{"compound": "trigonal BaCaAg2As2", "space_group": "P-3m1", "system": "+2% biaxial strain in the (11-20) plane", "method": "PET-MAD-S 1.6 (machine-learned potential)", "energy relative to the unstrained structure [meV atom⁻¹]": 5.781, "average in-plane stress (tensile positive) [GPa]": 1.817}
{"compound": "monoclinic Mo3S5Se", "space_group": "Cm", "method": "rVV10", "bulk elastic modulus [GPa]": 52}
{"compound": "orthorhombic CaCdZn2S4", "space_group": "Amm2", "system": "+1.5% uniaxial strain along [100], other dimensions held", "method": "DFT (r2SCAN)", "static k value": 8.8}
{"compound": "ZrNbGaC", "space_group": "P-6m2", "method": "r²SCAN-L", "calculated E_gap [eV]": 0.00}
{"compound": "orthorhombic GaAl3", "space_group": "Cmmm", "method": "DFT (PBEsol)", "intrinsic resistivity at 300 K [μΩ-cm]": 3.9}
{"compound": "ZrInSeS", "space_group": "R3m", "method": "DFT (r2SCAN)", "bulk resistivity × MFP, basal plane [10⁻¹⁶ Ω m²]": 14.66, "c-axis resistivity–mean free path product [10⁻¹⁶ Ω m²]": 72.67}
{"compound": "trigonal Al2AsSb", "space_group": "P3m1", "system": "+1% biaxial strain in the (0001) plane, other dimensions held", "method": "TM", "energy relative to the unstrained structure [meV atom⁻¹]": 2.444, "average in-plane stress (tensile positive) [GPa]": 1.499}
{"compound": "HgSnZn2Te4", "space_group": "I-4", "method": "DFT (PBEsol)", "remark": "without LO-TO splitting", "ω_max(Γ) [cm-1]": 177}